Q: What does r2SCAN give for Mg3Ru2RhSn3 (P-62m)?
A: The ε2^inter(0.5 eV) is 68, the ε2^inter(0.75 eV) is 62, the ε2^inter(1 eV) is 31, the ε2^inter(1.25 eV) is 17, the ε2^inter(1.5 eV) is 17 and the ε2^inter(2 eV) is 14.

Q: What does r2SCAN+rVV10 give for BiLa₇Sb₂N₂ (#139)?
A: The ε2^inter(0.5 eV) is 48, the ε2^inter(0.75 eV) is 34, the ε2^inter(1 eV) is 21, the ε2^inter(1.25 eV) is 13, the ε2^inter(1.5 eV) is 6.4 and the ε2^inter(2 eV) is 4.6.

Task: estimate the r2SCAN result for MnRh2Al3 (P4/mmm).
Answer: ε2^inter(0.5 eV) 31, ε2^inter(0.75 eV) 32, ε2^inter(1 eV) 28, ε2^inter(1.25 eV) 22, ε2^inter(1.5 eV) 20 and ε2^inter(2 eV) 16

Q: What does r2SCAN give for W₅Nb₁₁ (#221)?
A: The ε2^inter(0.5 eV) is 33, the ε2^inter(0.75 eV) is 17, the ε2^inter(1 eV) is 15, the ε2^inter(1.25 eV) is 17, the ε2^inter(1.5 eV) is 19 and the ε2^inter(2 eV) is 20.

Q: What does r2SCAN give for Au₆Ba₂GeSb (#12)?
A: The ε2^inter(3 eV) is 8.5 and the ε2^inter(5 eV) is 4.9.

Task: estimate the r2SCAN result for Ga₃Rh (#63).
Answer: ε2^inter(0.5 eV) 13, ε2^inter(0.75 eV) 19, ε2^inter(1 eV) 27, ε2^inter(1.25 eV) 25, ε2^inter(1.5 eV) 34 and ε2^inter(2 eV) 21

Task: estimate the r2SCAN result for Cu₄Zr₃Si₆ (#139).
Answer: ε2^inter(0.5 eV) 41, ε2^inter(0.75 eV) 46, ε2^inter(1 eV) 36, ε2^inter(1.25 eV) 30, ε2^inter(1.5 eV) 30 and ε2^inter(2 eV) 23

Task: estimate the r2SCAN result for InZnMg₂ (#47).
Answer: ε2^inter(3 eV) 6.2 and ε2^inter(5 eV) 1.3